DFT-HSE06 gives monoclinic H2PbRb in C2 a theoretical energy gap of 2.00 eV.